MgGa2As2Te2S2 (space group R-3m) was studied in r²SCAN+rVV10, where its formation energy from the elements equals -0.64 eV per atom. SiBCP (space group P3m1) was studied in r²SCAN, where its formation energy from the elements equals -0.25 eV per atom.